PBEsol+U gives the TiGeO4 (001) surface (P21/c) (film thickness 7.4 Å) a calculated band gap of 2.39 eV. DFT-HSE06 gives Ag2V3S6Te (P-62m) a calculated band gap of 0.00 eV. WC predicts that Ca2CdAsSb (Cmc21) has a calculated band gap of 0.69 eV. r²SCAN+D3(BJ) gives RbZnP (P-6m2) a calculated band gap of 1.13 eV.